Calculated properties

Crystal; Case; Theory; Remark; Result
clean (1̄11) face of ZrO₂ in the monoclinic phase; C atom (bonded to 2 H, N and C, and to Zr of the surface) of intact adsorbed Zr(NEtMe)4, coverage 0.75 per nm²; PBEsol ΔSCF on r²SCAN+rVV10 geometries; its lab check passed, but had no case like this; core-level C 1s binding energy (from the vacuum level of the adsorbate-free surface, calibrated to one measured line) 290.69 eV
bare (110)-oriented tungsten surface; C atom (bonded to H and 2 C, and to 3 W of the surface) of intact adsorbed (benzene)(1,3-cyclohexadiene)ruthenium, coverage 0.88 per nm²; RPBE ΔSCF on r²SCAN+rVV10 geometries; "its lab check passed, but had no case like this; partly dissociated, with a bond stretched by over 18%"; core-level C 1s binding energy (from the Fermi level, calibrated to one measured line) 284.78 eV
bare (111)-oriented aluminum surface; "C atom (in C2H6Ga; bonded to 3 H and Ga; one of 2 alike) of the adsorbed product of the step GaMe3 → GaMe2* + Me*, coverage 0.91 per nm²"; RPBE ΔSCF on r²SCAN+rVV10 geometries; "its lab check passed, but had no case like this; the product may have lower forms"; core-level C 1s binding energy (from the Fermi level, calibrated to one measured line) 283.50 eV
Si(100)-(2×1), with one Cl on each dimer atom; "C atom (in C6H18AlN3; bonded to 3 H and N; C-N 1.49 Å; one of 2 alike) of reacted Al(NMe2)3 (turned into C6H18AlClN3 (with Cl from the slab, on Si)), coverage 0.85 per nm²"; r²SCAN ΔSCF on r²SCAN+rVV10 geometries; "its lab check passed, but had no case like this; other products may be lower"; core-level C 1s binding energy (from the vacuum level of the adsorbate-free surface, calibrated to one measured line) 290.51 eV